Calculated properties

bare β-Si3N4(0001), reaction SiH3* → SiH2* + H* (further dissociation; following SiH3(NiPr2) → SiH3* + NiPr2*; the grafted Si is bonded to one N of the surface), in-plane supercell area of 1.50 nm²; transition-state theory on HSE06-D3(BJ)//r²SCAN+rVV10 (remark: not checked against measurements); decimal log of the per-second rate constant for surmounting the reaction barrier at 100 °C: 5.5; decimal log of the per-second rate constant for surmounting the reaction barrier at 200 °C: 6.9; decimal log of the per-second rate constant for surmounting the reaction barrier at 300 °C: 7.8; decimal log of the per-second rate constant for surmounting the reaction barrier at 400 °C: 8.4